DFT results

We ran DFT-PBE on ScAlN2 (11-20) [P3m1] (8.4 Å thin film) and found that its IP is 4.27 eV.
When a Se substitutional on Br in a sheet of Y2C2IBr (1 in every 4 substituted) is calculated with rev-vdW-DF2 (remark: doubtful), the work function Φ is 4.23 eV.